Calculated properties

tetragonal GaBP2 (P-4m2) was studied in PBE (remark: doubtful: the cell and its end members may not have kept one structure), where its alloy formation enthalpy from the F-43m parent compounds BP and GaP equals 243.0 meV atom⁻¹.